Computed values

Within DD-r2SCAN, Mg_{Ga}-Li_{Ga} in hexagonal gallium nitride (net spin 1 μB at charge 0 and 2 μB at charge -1, in a metastable form at charge -1) (remark: such values missed their lab check) is found to have an emission width at 0 K (hole capture at charge -1) of 0.44 eV.
The reaction O-W(NtBu)2(NMe2)* + OH → O-W(NtBu)2(OH)* + NMe2 (ligand's substitution by a radical; following O-H* + W(NtBu)2(NMe2)2 → O-W(NtBu)2(NMe2)* + HNMe2; the grafted W is bonded to one O of the surface) on silanol-terminated SiO₂(101) in the α-cristobalite structure, α_OH = 4.9 OH/nm² (single silanols only) (1.63 nm² cell) was studied in rev-vdW-DF2//r2SCAN+rVV10 (remark: not checked against measurements; depends on whether the radical takes a hydrogen bond; the surface has already gained unpaired spins), where its activation barrier (from the adsorbed state) equals 0.45 eV and its overall barrier (largest rise from any state to a later one, desorption included) equals 0.78 eV.
An O atom (bonded to 2 In and 1 Ga; 3.00 Å from the defect) at an O vacancy holding one H (charge -1; as H on metal; the missing O was bonded to 2 In and 1 Ga; nearest metals Ga at 1.9 Å, In at 2.3 Å, In at 2.5 Å, In at 3.6 Å and Ga at 3.7 Å) in amorphous oxide of In and Ga in the atomic ratio 1:1 was studied in DFT (r2SCAN) (remark: not checked against measurements; a learned potential made the glass; it may ionize in a larger cell; metals trap two of the electrons, and in HSE06 such forms are almost never as stable as charge +1; without the cell's charged background, about 0.2 eV higher per unit of positive charge; with the core hole its sign may differ), where its initial-state O 1s binding-energy shift (relative to its element's mean in the defect-free film) equals -0.27 eV and its initial-state O 1s binding-energy shift (relative to the same atom without the defect) equals 0.01 eV.
atomic nitrogen incorporated interstitially just below the Si-terminated (011) facet of PtSi (axes b < a < c, 1.3 N atoms/nm², most stable site up to 2.37 Å deep) was studied in r2SCAN+rVV10 on rescaled rev-vdW-DF2 geometries (remark: the same calculation in rev-vdW-DF2 missed its lab check on pure metals; a whole plane shifted sideways, so it may depend on the slab's size), where its absorption energy (N taken from gaseous NH3 minus 3/2 H2, negative if exothermic) equals 2.09 eV.
B on Si's site next to Te on Si's site in diamond cubic Si (space group Fd-3m) (charge 0, spin 1/2, about Cs symmetry) was studied in PBEsol on HSE06 geometries (remark: the cell is far too small for this state; sensitive to the k-mesh), where its net spin on all the B atoms equals 0.04 electrons, its net spin on all the Si atoms equals 0.94 electrons and its net spin on all the Te atoms equals 0.02 electrons.
Within harmonic transition-state theory on RPBE//rev-vdW-DF2, the reaction Ni(iPr-amd)2* → Ni(iPr-amd)* + iPr-amd* on Ni/Si-terminated NiSi(111) precovered with 3.9 CH3 per nm² (1.54 nm² cell, iPr-amd: N,N'-diisopropylacetamidinate) (remark: the surface itself rearranges; the layer rearranges into a higher form than its reference, and a lower one may exist; a lower path may have been missed; any barrier to entering the layer is left out; may be too fast, as any rise to the separated fragments isn't counted) is found to have a log10 of the reaction probability per collision from the gas (300 °C, if the layer doesn't block it) of -40.2.
Within r2SCAN+rVV10 on rev-vdW-DF2 geometries, an ordered monolayer of the carboxylic acid C8H8O2 (R-COOH → RCOO* + H*, R = benzyl, H* on a surface anion) on bare anatase TiO2(101) (3.45 molecules per nm², 2 per cell) (remark: not checked against measurements) is found to have a reaction energy per molecule (from the uncoated surface and the gas, negative if favourable) of -1.94 eV.
Within optB88-vdW//rev-vdW-DF2, the H₂ adsorbate on the RhAl(110) slab with mixed Al–Rh termination and a pre-existing adlayer of 8.9 CH₃ units per nm² (1.01 nm² cell) (remark: the same calculation in rev-vdW-DF2 missed its lab check on clean surfaces; it may split as it lands; it binds differently on the clean surface) is found to have a change in adsorption energy from the clean surface (positive if weaker) of 0.33 eV.
Within DFT-LDA, BaTiO₃ (perovskite, 8 f.u.) with 1 Ga-for-Ti and 1 Ta-for-Ti substitutions (lowest arrangement found, stress-free, space group Cm, pseudocubic axes a ≤ b ≤ c) (remark: the same calculation in PBEsol on the r2SCAN+rVV10 structure missed its lab check) is found to have an optical permittivity along a of 5.95, an optical permittivity along b of 5.95 and an optical permittivity along c of 5.90.
Within r2SCAN on HSE06 geometries, Vac_{O}-Zr_{Hf} in hafnium oxide (HfO₂) (space group Pca2₁) (charge -1, spin 1/2, on the O site with 4 Hf at a mean 2.18 Å, about C1 symmetry, nucleus: O with 3 Hf at 2.02 to 2.17 Å, 5.48 Å from the atom with the most spin) (remark: the electron may be partly the host's own) is found to have a quadrupole coupling eQVzz/h of ¹⁷O of 1.63 MHz and a net spin on the atom (in its Voronoi cell) of 0.007 electrons.
Within DD-PBE0 on r2SCAN geometries, Ga_i in amorphous Zn₂SiO₄ (mean over cells' lowest sites) (remark: not checked against measurements; a learned potential made the glass; a charge between them is left out, as it didn't stay on the guest) is found to have a transition level above valence band (+3/+1) of 3.58 eV.
Within hybrid DFT (HSE06), the Ag_{Ga} defect in zinc-blende gallium phosphide (space group F-43m) (in its lowest form at each charge) (remark: not checked against measurements) is found to have a relaxation volume (charge -1, Fermi level at the valence band top) of 4.4 Å³, a relaxation volume (charge -1, Fermi level at the conduction band bottom) of 7.7 Å³, a slope of the formation energy with tensile biaxial strain in the (001) plane (charge -1, Fermi level at the valence band top) of -28 meV/%, a slope of the formation energy with tensile strain under uniaxial stress along [110] (charge -1, Fermi level at the valence band top, minimum over orientations) of -38 meV/% and a slope of the formation energy with tensile strain under uniaxial stress along [110] (charge -1, Fermi level at the valence band top, maximum over orientations) of 11 meV/%.
Within PBEsol on HSE06 geometries, the Co_{Zr} defect in monoclinic zirconia (space group P2₁/c) (charge 0, spin 5/2, about C1 symmetry, nucleus: O with 1 Co at 1.84 Å and 2 Zr at 2.11 to 2.18 Å, 1.84 Å from the atom with the most spin) is found to have an isotropic ¹⁷O hyperfine coupling a of -15.0 MHz, an axial ¹⁷O hyperfine coupling b (A∥ = a + 2b) of 3.18 MHz, a quadrupole coupling eQVzz/h of ¹⁷O of -1.21 MHz and a net spin on the atom (in its Voronoi cell) of 0.400 electrons.
Within r2SCAN+rVV10, the reaction Zr-O + HBr → Zr-Br + H-O of one molecule with one Zr-O bond in Zr₂Al₂O₇ in the amorphous state (at one 2.15 Å bond picked for a low transition state, with the attacked Zr bonded to 7 O, and the leaving O to 2 Al and 1 Zr at angles of 103° and 129° to the bond, before the molecule comes) (remark: a learned potential made the glass) is found to have a Bader charge of the attacked Zr of 2.66 e and a Bader charge of the leaving O of -1.58 e.
the transition state in the aqueous cleavage of the Si-Si bond of SiH(OH)2-SiH3 (a cluster model of silicon) by water (helped by H3PO4) (3 further explicit waters, etchant at 1 mol/L, direct path with no adduct; at this point: Si-O forms, Si-Si breaks and 2 H transfers) was studied in B3LYP-D4/C-PCM, where its Si-Si distance (bond to the leaving group) equals 3.104 Å, its magnitude of the imaginary frequency equals 131 cm-1, its Si-O distance (forming bond) equals 1.691 Å and its angle between the forming bond and the bond to the leaving group equals 176 degrees.
Within r2SCAN+rVV10//rev-vdW-DF2, CHC(CF₃)(O)O(ads) → CF₃C(O)O(ads) + CH(ads) on Ir(100) (remark: the same calculation in rev-vdW-DF2 missed its lab check) is found to have an activation barrier from the adsorbed reactant of 0.65 eV.
An O atom (neighbours Zn at 1.94 Å (which has 4 O), Zn at 1.94 Å (4 O), In at 2.06 Å (5 O)) in amorphous oxide of In and Zn in the atomic ratio 1:5 (defect-free, quenched sample 6, 1 eV broadening, energy scale calibrated to ZnO's measured peak) was studied in r2SCAN with half a core hole (remark: such values missed their lab check; a learned potential made the glass), where its onset of the O K-edge absorption (where the cross-section reaches 0.25 Mb) equals 531.48 eV, its centroid of the O K-edge absorption (over 528 to 548 eV) equals 538.39 eV and its peak energy of the O K-edge absorption (the only peak) equals 536.3 eV.
The band of the C-H stretch of CH3 bonded to C (the lower in wavenumber of 2 such; one mode per cell) at the reacting site after the step AlMe2(OiPr) → AlMe(OiPr)* + Me* on pristine Ru(0001) (1.0 nm² cell) was studied in rev-vdW-DF2 (remark: not checked against measurements; the product may have lower forms), where its infrared intensity (per cell, field normal to the surface) equals 14 km/mol.
An O atom (bonded to 2 Si at 1.61 to 1.66 Å with an angle of 134°; 2.6 Å from the defect's centre; 3.7 Å into the amorphous SiO2 from the electrode's outer plane) at an O vacancy (3.9 Å into the amorphous SiO2 from the electrode's outer plane) in a stack of TiN(001)/amorphous SiO₂/TiN(001) with an excess of 1.7 O atoms nm⁻² was studied in r2SCAN ΔSCF (remark: atoms' shifts narrowly missed their lab check; one small model of the interface; the shift's zero is unsure by a few tenths of an eV), where its core-level O 1s binding-energy shift (relative to the mean line 3 to 5.5 Å from the metal in the amorphous SiO2 without the defect) equals -0.11 eV.
The Pt_{Sn} defect in cassiterite (tin dioxide) (with the pure elements as reservoirs) was studied in r2SCAN with HSE06 band edges (remark: not checked against measurements), where its formation energy with Fermi level in mid gap equals 3.89 eV and its most stable charge with Fermi level in mid gap equals 0.00 e.
Within HISS, V_As near the interface of coherently strained In₀.₅Al₀.₅As on In₀.₅Ga₀.₅As(001) (8.1 Å into the In0.5Al0.5As from interface 2, at a site bonded to 2 Al + 2 In) (remark: one site in one model; includes a wider rearrangement of the stack; the same calculation in HSE06 missed its lab check) is found to have an effective correlation energy U (charge -1) of 0.49 eV.
Within TASK on r2SCAN geometries, SrTiO₃ in the cubic Pm-3m structure with 2.08% of the O atoms replaced by F (1.0×10²¹ cm⁻³) (periodic array of neutral dopants, at the undoped r2SCAN lattice, no spin-orbit coupling) (remark: not checked against measurements; forms that distort the whole host were lower) is found to have a shift on doping of the lowest level into which the valence band edge splits of -0.233 eV, a spectral weight of the lowest level into which the valence band edge splits of 17 %, a shift on doping of the second-lowest level into which the valence band edge splits of -0.054 eV, a spectral weight of the second-lowest level into which the valence band edge splits of 47 %, a shift on doping of the third-lowest level into which the valence band edge splits of 0.009 eV and a spectral weight of the third-lowest level into which the valence band edge splits of 33 %.
Within PBEsol ΔSCF on r2SCAN+rVV10 geometries, a surface O atom (bonded to 2 Al, and to Al of the adsorbate; level with the adsorbate-free surface's top heavy atom; one of 2 alike) beside the adsorbed product of the step (O)2AlMe* + H2O → (O)2Al(OH)* + CH4 (earlier: AlMe3 monomer binds at O-H and loses Me as CH4, then the grafted group loses Me as CH4 to another O-H) on hydroxylated α-Al2O3(0001), with 15.3 bridging OH per nm² (coverage 0.73 per nm²) (remark: its lab check passed, but had no case like this; the product may have lower forms) is found to have a core-level O 1s binding energy (from the vacuum level of the adsorbate-free surface, calibrated to one measured line) of 534.30 eV and a core-level O 1s binding-energy shift (relative to the substrate's own line) of -0.04 eV.
Within r2SCAN on r2SCAN+rVV10 geometries, 2H-MoS₂ (P63/mmc) substitutionally doped with oxygen to 3.7×10²⁰ cm⁻³ (1% of the sulfur sites) (bulk layered crystal, periodic array of neutral dopants, at the undoped r2SCAN+rVV10 lattice, no spin-orbit coupling) (remark: not checked against measurements) is found to have an energy of the conduction valley at K relative to the band edge (undoped host) of 0.065 eV and a change on doping in the energy of the conduction valley at K relative to the band edge of -0.034 eV.